Computed values

According to HSE06 hybrid DFT, HgZn7Se7Te (P3m1, #156) ([0001] axis strained uniaxially by -2%) has a calculated band-gap energy of 1.27 eV. At the PET-OMAD-S (machine-learned potential) level, ordered Zn0.5Mg0.5Se (P1, #1) shows a cell volume per atom of 24.2 A^3/atom. At the MACE-MPA-0 (machine-learned potential) level, Ni3PdFeCo3 (P4mm, #99) shows a Hill shear modulus of 102.5 GPa, a VRH-averaged elastic modulus E of 262.4 GPa, an elastic tensor component C11 of 344.8 GPa, an elastic tensor component C12 of 89.09 GPa, an elastic tensor component C13 of 155.8 GPa and an elastic tensor component C33 of 301.4 GPa. According to HSE06+D3, Al2Ca2Se3Te2 (P-3m1, #164) has a calculated band-gap energy of 2.52 eV. According to SOGGA11, TiWMoCo (Imm2) has a D(E) averaged from about 0.2 eV below to about 0.2 eV above E_F of 1.112 states/eV per atom, an average electron speed at the Fermi level of 2.926 10⁵ m/s, a near-E_F spin polarization of 6.01 % and a maximum local spin moment of 0.858 μ_B. According to r2SCAN meta-GGA, TiMoAuAl5 (Pmm2) has a crystal density of 6.403 g cm⁻³, a mean nearest-neighbour distance of 2.670 Å, a lattice constant a of 3.696 Å, a unit cell dimension b of 3.845 Å, a c-axis length of 8.682 Å and a mean distance d_avg of the 12 nearest atoms from the Ti site of 2.817 Å. According to r2SCAN meta-GGA, GaZn3Y4 (R-3m, #166) ([1-100] axis strained uniaxially by +1.2%) has a D(E) averaged from about 0.2 eV below to about 0.2 eV above E_F of 0.764 states/eV per atom, an E_strain of 0.969 meV/atom and a uniaxial stress σ (positive in tension) of 1.235 GPa. According to GGA-PBEsol, Al2Co2Ir2CuHf (P-4m2, #115) has a cell volume per atom of 13.2 A^3/atom. According to r2SCAN+SOC, Al2Lu (P6/mmm, #191) has an E_form of -0.52 eV atom⁻¹. At the DFT-LDA level, Ti3Y5N8 (R-3m, #166) (remark: doubtful: it includes the strain energy of another functional's geometry) shows an E_form of -1.99 eV atom⁻¹. According to r2SCAN meta-GGA, Al4SrBaSe4Te4 (C222, #21) has an E_form of -1.25 eV atom⁻¹. According to WC, rock-salt KCl (Fm-3m) has a ν_VRH of 0.264, a polycrystalline longitudinal elastic wave velocity v_l of 3.861 km/s, a speed of sound (shear waves, polycrystal) of 2.185 km/s and an elastic-constant Debye temperature T_D of 231.0 K. In the lab, KCl (Fm-3m) shows a Poisson's ratio of 0.278 (rock salt, 295 K, Hill average from single-crystal elastic constants, ultrasonic pulse), a longitudinal speed of sound of 3.929 km/s (rock salt, single crystal, 298 K, Hill average of single-crystal elastic constants, ultrasonic pulse), a transverse speed of sound of 2.196 km/s (rock salt, single crystal, 298 K, Hill average of single-crystal elastic constants, ultrasonic pulse) and a Debye temperature of 230 K (approximate). According to TM, Ni2Pt2Co3Ru (P-4m2, #115) (external pressure of 4 GPa) has a net magnetic moment μ of 0.88 μ_B/atom. At the DFT-LDA level, Co3V (I4/mmm, #139) (fixed VPd3 cell) (remark: doubtful) shows a D(E) averaged from about 0.2 eV below to about 0.2 eV above E_F of 1.519 states/eV per atom, an average electron speed at the Fermi level of 2.111 10⁵ m/s, a near-E_F spin polarization of -66.57 % and a maximum local spin moment of 1.400 μ_B. At the PET-OMAD-S (machine-learned potential) level, In4As3PS4 (Cm, #8) shows a cell volume per atom of 21.1 A^3/atom. According to GGA-PBEsol, NiPd4Se (C2/m) (on the lattice of Pd4PtSe) has a D(E) averaged from about 0.2 eV below to about 0.2 eV above E_F of 0.951 states/eV per atom. According to evGW0@r2SCAN, ZnAuAgSiS4 (I-4, #82) has a calculated minimum direct band gap of 1.999 eV. At the HSE06 hybrid DFT level, Fe2ReSi (Fm-3m, #225) shows a net magnetic moment μ of 0.73 μ_B/atom. According to OFR2, CsOsF6 (R-3m) (+1% uniaxial strain along [1-100]) (remark: doubtful) has a hole effective mass (harmonic mean over directions) of 9.156 m_e. At the HSE06 hybrid DFT level, Sc2S2Se (Immm, #71) (+3% shear, axes [001] and [100]) shows a calculated band-gap energy of 2.17 eV. At the LDA (VWN) level, SrPb2Se3 (Immm) shows an effective mass of electrons of 0.20 m_e. According to HSE06 hybrid DFT, Ba2HFBr2 (P-4m2, #115) has a cell volume per atom of 25.6 A^3/atom. According to HSE06 hybrid DFT, LuInO3 (R3c) has a cell volume per atom of 13.2 A^3/atom. At the GGA-PBEsol level, OsLiAs2O6 (R3, #146) shows a crystal density of 5.626 g cm⁻³, a mean nearest-neighbour distance of 1.877 Å, a lattice constant a of 5.513 Å, a c-axis length of 14.90 Å and a mean distance d_avg of the 6 nearest atoms from the As site of 2.334 Å.